Formula, System, Theory, Remark, "O 1s core ionization energy (relative to the vacuum level of the surface with no adsorbate, calibrated using one experimental peak) [eV]", O 1s CLS relative to the substrate component [eV]
(101) surface of α-cristobalite SiO2 with a single-silanol density of 4.9 nm⁻², "surface O atom (bonded to H and Si, and to Hf of the adsorbate; 0.2 Å below the adsorbate-free surface's top heavy atom) beside the adsorbed product of the step Al-O-H* + HfCl4 → Al-O-HfCl3* + HCl (earlier: AlMe3 monomer binds at O-H and loses Me as CH4, then H2O replaces the grafted group's Me with OH, releasing CH4 (twice)), coverage 0.61 × 10¹⁴ cm⁻²", PBEsol ΔSCF on r2SCAN+rVV10 geometries, "its lab check passed, but had no case like this; the product may have lower forms", 539.45, 1.51